First-principles data

HISS predicts that the C_2O≡Si• center near the SiO2/3C-SiC(001) interface (0.8 Å into the 3C-SiC from interface 1, total charge 0, reaction: Si• + H2O → Si-OH + H) (remark: one path at one site in one model; the bonds that change differ from those named; not checked against measurements) has an initial-state energy, EIS, with the lone neutral dangling bond and H2O in the gas phase as the energy zero of -0.15 eV.

DFT (r2SCAN) predicts that t-phase ZrO2 (space group P42/nmc) with 6.25 cation% Y and 6.25 cation% V (cell and ions relaxed to zero stress, single Zr28Y2V2O64 SQS cell) (remark: the same calculation in r2SCAN+rVV10 missed its lab check) has a total energy difference with respect to the polar Pca2_1 polymorph of -32.4 meV per formula unit.

HSE06 + one-dimensional multiphonon theory gives the N–N complex (N_O–N_O) in monoclinic HfO2 (space group P2_1/c) (at O sites with 3 Hf neighbors (average 2.08 Å) and 3 Hf neighbors (average 2.08 Å), spin moment 0 μB in the 0 charge state and 1 μB in the -1 charge state, with the -1 charge state in a metastable structure) (remark: it has rearranged away from the named sites; one charge is never the lowest (negative U); such values missed their lab check badly, and real capture can be far faster) a σn (direct multiphonon, 300 K, q = 0) of 7e-16 cm², a σn (direct multiphonon, 150 K, q = 0) of 8.9e-16 cm², a σn (direct multiphonon, 450 K, q = 0) of 6e-16 cm², a direct multiphonon rate coefficient for electron capture at room temperature into the defect with initial charge q = 0 of 6.6e-09 cm³/s and an activation energy of the electron capture cross-section near 300 K, charge state 0 of -0.01 eV.

DFT (r2SCAN) gives the recoil ejection of H from the surface of H-terminated Si(100)-(2×1) (one H per dimer atom) after addition of 1.7 HCl per nm² (H coordinated to 1 Si of the surface, topmost atom 0.56 Å higher, H kicked straight out along the normal, lateral cell area 1.18 nm², 0 K) (remark: Bader's method divides the host's own bonds unreliably) a mean Bader charge on the bonded Si neighbors before the kick of 0.61 e.

HSE06 on r2SCAN geometries predicts that an O atom (bonded to 1 In, 1 Ga and 1 Zn; to 1 In, 1 Ga and 2 Zn without the defect; 3.27 Å from the defect) at an O vacancy holding one H (charge +1; as H on metal; the missing O was bonded to 1 In, 1 Ga and 2 Zn; nearest metals Ga at 1.8 Å, Zn at 2.2 Å, In at 2.5 Å, Zn at 2.9 Å and Ga at 3.2 Å) in In-Ga-Zn oxide (amorphous, 1:1:2 metal atomic ratio) (remark: such values missed their lab check; a learned potential made the glass) has a ¹⁷O C_Q of 5.65 MHz.

r2SCAN on r2SCAN+rVV10 geometries gives a Cl atom (in Cl2HSi; bonded to Si) of reacted SiHCl3 (split into Cl2HSi (on N and Si) and Cl (on Si)) on clean β-Si3N4(0001) slab (adsorbed at an areal density of 0.67/nm²) (remark: the surface is metastable, as it has a lower form; other products may be lower) an initial-state Bader charge of Cl (no core hole) of -0.73 e, a Bader charge on Cl in the core-hole state, including the charge of the hole of 0.03 e and an adsorbate Bader electron gain in the core-hole state (overstates charge transfer) of 0.21.

DFT (r2SCAN) predicts that an O atom (bonded to 4 Zn at 1.97 to 2.00 Å) in In-Ga-Zn oxide (amorphous, 1:3:6 metal atomic ratio) (defect-free, melt-quenched sample 7) (remark: such values missed their lab check; a learned potential made the glass) has a ¹⁷O C_Q of 1.73 MHz and an asymmetry parameter of the nuclear quadrupole interaction of 0.55.

rev-vdW-DF2 predicts that a bilayer of α-In2Se3-type Ga2Te3 (fourfold side down) on α-In2Se3-type Ga2Te3 (fourfold side up) in AcBbA CbBaC stacking (site letters run upward through the stack, cations lowercase and anions uppercase) (remark: not checked against measurements; rough, as the gap is nearly or fully closed; a layer's own planes slip at some shifts, so it may keep its form only by symmetry) has an interlayer shear mode of rigid layers of 12.6 cm⁻¹ and an out-of-plane rigid-layer mode frequency of 18.4 cm⁻¹.

LAK with a full core hole on r2SCAN geometries gives an O atom (of a hydroxyl; neighbours Zn at 1.95 Å (which has 4 O), Zn at 2.07 Å (4 O), Zn at 2.17 Å (4 O); H at 1.011 Å; 1.01 Å from the defect) at interstitial H (charge +1; as a hydroxyl; nearest metals Zn at 2.3 Å, Zn at 2.4 Å, Zn at 2.8 Å, Zn at 2.8 Å and Zn at 2.8 Å) in amorphous indium zinc oxide with an atomic In:Zn ratio of 1:5 (1 eV smearing, energy calibration from the experimental ZnO peak position) (remark: not checked against measurements; a learned potential made the glass) a peak absorption cross section at the oxygen K edge (1st peak out of 2) of 1.05 Mb and an O K-edge XANES peak height (absolute cross section, 2nd of 2 peaks) of 1.52 Mb.

ωB97M-V/SMD//B3LYP-D4 with no outer waters predicts that aqueous [WO2(C6H4O2)2]²⁻ (distorted octahedral, singlet, ligand bound by 4 phenolic O; ligand, in any protonation state: catecholate) has an intrinsic atomic orbital (IAO) charge of the W atom of 2.02 e, a mean intrinsic atomic orbital charge per catecholate ligand of -1.20 e and an average net charge per oxo ligand from IAO population analysis of -0.81 e.

r2SCAN+rVV10 gives an MFM capacitor of tetragonal (P4mm) PbZr0.5Ti0.5O3 (001) with its TiC(001) top and bottom electrodes shorted (17 cation planes thick, ending in (Zr,Ti)O2, ordered alloy, rock-salt TiC strained to fit the film, abrupt single-domain model, at the interface that the polarization points away from) (remark: not checked against measurements; the electrode is strained by up to 7.7%) an interfacial Ti–C contact density (Ti in the film, C in the electrode) of 3.1 per nm², a shortest contact distance between film Ti and electrode C atoms of 2.52 Å, a mean interfacial bond length between film Ti and electrode C of 2.52 Å, an areal density of Ti(film)–Ti(electrode) contacts of 12.6 per nm², a minimum separation between Ti atoms of the film and Ti atoms of the electrode of 3.10 Å and an avg. film-to-electrode Ti–Ti contact length of 3.10 Å.

PBE0-D3(BJ)//ωB97X-D3(BJ) predicts that the gas-phase dissociative electron attachment e⁻ + GeF(hmds) → Ge(hmds)⁻ + F (hmds: bis(trimethylsilyl)amido) (remark: not checked against measurements) has a thermodynamic threshold energy at 0 K of 4.52 eV.

transition-state theory on r2SCAN+rVV10 gives the Cu monomer on Al(111) with a quarter of the first-layer atoms replaced by Si (remark: not checked against measurements; the adatom is metastable, as it's lower once it enters or rearranges the surface; it's partly embedded in the top layer; the added element's arrangement is assumed; the prefactor is assumed, and may be tenfold off) a per-path rate constant for adatom exchange with a surface atom at 25 °C of 1.2e+10 s⁻¹, a per-path rate constant for adatom exchange with a surface atom at 100 °C of 3.8e+10 s⁻¹ and a per-path rate constant for adatom exchange with a surface atom at 250 °C of 1.5e+11 s⁻¹.

ωB97X-D3(BJ) gives the transition state of the gas-phase silylation Cu(acac)2 + SiHCl3 → Cu(SiCl3)(acac) + Hacac (doublet path; Hacac: acetylacetone (enol), acac: acetylacetonate) an imaginary frequency magnitude of 1354 cm⁻¹, a length of the extra copper-hydrogen bond connecting the two reaction partners of 1.83 Å, a bond order (Mayer) of the additional Cu···H bonding interaction between the reactants of 0.20, a Σq_Hirshfeld (atoms of reactant 1) of 0.14 e and a spin density summed over the first reactant's atoms of 0.87.

hybrid DFT (HSE06) gives Re on the Si site (Re_Si) in zinc blende SiGe (an ordered alloy, charge 0, spin 1/2, about D2d symmetry, nucleus: Re with 4 Ge at 2.42 to 2.43 Å, part of the defect and with the most spin) a local spin population from Voronoi analysis of 0.947 electrons, a s-orbital spin population in the atom's PAW sphere of 0.015 electrons and a d-orbital spin population in the atom's PAW sphere of 0.837 electrons.

DD-r2SCAN predicts that interstitial Ru in zinc-blende GaAs (space group F-43m) (net spin 1 μB at charge +1 and 2 μB at charge 0) has an ε(1+/0) − Ev of 0.51 eV and an Ec − ε(1+/0) of 0.84 eV.

r2SCAN + T-matrix gives Y on the In site (Y_In) in bixbyite In2O3 (In position of site symmetry C2, defect charge +2) (remark: not checked against measurements; the defect's scattering is probably a little low; a charged defect's resonance can depend on the cell's size) a minimum resonant phonon-scattering frequency, sharp or broad, from the phase shifts δ(ω) of 4.5 THz.

HISS predicts that a near-interface H interstitial at coherently strained In0.5Ga0.5P on GaAs(001) (5.3 Å into In0.5Ga0.5P off interface 1, relaxed to 1 P bond(s) at charge +1 and to 1 Ga bond(s) at charge -1) (remark: one site in one model; its depth differs with its charge; the same calculation in HSE06 missed its lab check) has a U_eff (q = 0) of -0.87 eV.

CCSD(T)//ωB97X-D3(BJ) gives the gas-phase protolysis SiHCl2OCH3 + CH3OH → SiHCl(OCH3)2 + HCl a heat of reaction ΔH at 298 K of -20.5 kJ/mol.

r2SCAN+rVV10 on rev-vdW-DF2 geometries predicts that an ordered monolayer of the sulfonic acid C10H5F17O3S (R-SO3H → RSO3* + ½ H2, R = 1H,1H,2H,2H-perfluorodecyl) on bare Ta(110) surface (3.26 molecules/nm², 1 per cell) (remark: this kind of calculation missed its lab check; such changes were mostly too negative) has a ΔWF upon coating of -1.56 eV.

DFT (PBEsol) gives Hf migration by the vacancy mechanism in cubic Y2O3 (space group Ia-3) (path: the lowest for long-range travel, on Y's site, paired with a vacancy of Y, charge -2) (remark: not checked against measurements) an Em of 3.40 eV.

RPBE on r2SCAN geometries gives In migration by the interstitial mechanism in Nb2N (space group P-31m) (remark: not checked against measurements; a lower, disordered structure isn't counted) a migration energy in the (001) plane of 0.63 eV, a migration barrier in all three dimensions of 1.79 eV, a dissolution energy of In at the rate-limiting saddle point (reference: bulk indium) of 9.21 eV, a ΔE (true interstitial − most stable form, on a host atom's site) of 0.08 eV and an activation energy for migration as a true interstitial, with no stop on a host atom's site of 0.55 eV.

r2SCAN+rVV10 gives the band of the Ir-H stretch of IrH bonded to 9 Ir (one mode per cell) at the reacting site after the step OH* → O* + H* (earlier: OH is adsorbed alone) on clean Ir(111) surface (A_cell = 1.0 nm²) (remark: the product may have lower forms) an average length of the bonds undergoing the stretching vibration of 1.590 Å and a longitudinal interatomic force constant (Cartesian IFC) of the bond of 16.6 eV/Å².

r2SCAN+rVV10 on r2SCAN geometries predicts that Ti_i in CDO (SiCOH), CH3/Si = 2/3 (electron chemical potential at midgap) (remark: not checked against measurements; the glass is a bond-switching model; a higher charge may be more stable) has a most stable charge state of 1 e.

PBEsol on HSE06 geometries predicts that Co on the Ti site (Co_Ti) in rutile TiO2 (charge +1, spin 1, about C1 symmetry, nucleus: O with 3 Ti at 1.90 to 2.02 Å, 2.83 Å from the atom with the most spin) (remark: this charge is never the stable one) has a ¹⁷O hyperfine coupling (Axx + Ayy + Azz)/3 of -0.67 MHz, an A_dip(¹⁷O) (A∥ = A_iso + 2A_dip) of -1.34 MHz and a local spin population from Voronoi analysis of 0.015 electrons.

G0W0@ωB97X-D3(BJ)//ωB97X-D3(BJ) predicts that gaseous AlMe2(SiH3) (name: dimethyl(silyl)aluminium) (remark: not checked against measurements) has an IE of occupied level 8, numbered from the top with degenerate levels merged of 21.9 eV.

r2SCAN+rVV10//rev-vdW-DF2 gives the reaction Si(CH3)3(OCH(CH2N(CH3)2)(CH3))* → Si(CH3)2(OCH(CH2N(CH3)2)(CH3))* + CH3* on Cu(111) (remark: the same calculation in rev-vdW-DF2 missed its lab check) an ETS − EIS, with the adsorbed reactant as initial state of 1.57 eV and an ETS − E(gas-phase reactant) of 0.32 eV.

PW6B95-D3(BJ)//ωB97X-D3(BJ) predicts that Ir(CH2CHCH2)(CO)2 + SiH4 → IrH(CH2CHCH2)(SiH3)(CO)2 (gas phase, oxidative addition) (remark: the same calculation in ωB97M-V missed its lab check on activation energies) has an activation enthalpy at 298 K relative to the separated reactants on the singlet surface of 1.2 kJ/mol.

G0W0@ωB97X-D3(BJ)//ωB97X-D3(BJ) predicts that gaseous dmamp (name: 1-dimethylamino-2-methyl-2-propoxyl radical) (remark: not checked against measurements) has an IE of occupied level 7, numbered from the top with degenerate levels merged of 12.7 eV, an IE of occupied level 8, numbered from the top with degenerate levels merged of 12.8 eV, an IE of occupied level 9, numbered from the top with degenerate levels merged of 12.9 eV, an IE of occupied level 10, numbered from the top with degenerate levels merged of 13.1 eV, an IE of occupied level 11, numbered from the top with degenerate levels merged of 13.3 eV and an IE of occupied level 12, numbered from the top with degenerate levels merged of 13.7 eV.

DFT (r2SCAN) predicts that an O atom (bonded to 3 In and 1 Zn at 2.01 to 2.19 Å) in amorphous In-Zn oxide (In:Zn = 2:1) (defect-free, quenched sample 4) (remark: such values missed their lab check; a learned potential made the glass) has a ¹⁷O C_Q of 1.28 MHz and an asymmetry parameter of the nuclear quadrupole interaction of 0.61.

r2SCAN+rVV10 gives wurtzite ZnO alloyed with Ca at 25% of the cation sites (film orientation (0001), +3% biaxial strain, single quasi-random Zn36Ca12O48 supercell, mono-domain) a clamped-ion e33 of -0.41 C/m², an internal-relaxation part of the piezoelectric stress coefficient e33 of 2.50 C/m² and a clamped-ion elastic stiffness constant c33 of 226 GPa.

LAK ΔSCF on r2SCAN geometries gives an Al atom (bonded to 3 O at 1.75 to 1.86 Å and 1 N at 1.83 Å; bonded to the added N; 2.9 Å into the amorphous Al2O3 from the electrode's outer plane) at N on O's site (1.9 Å into the amorphous Al2O3 from the electrode's outer plane) in a stack of TiN(001)/a-Al2O3/TiN(001) MIM structure with 5.2 added oxygen atoms per nm² (remark: atoms' shifts narrowly missed their lab check; one small model of the interface; the stack has a lower, rebuilt form; the frozen core made Al's shifts 12% off in test molecules) a ΔEB(Al 2p) relative to the same atom in the defect-free system of -0.68 eV.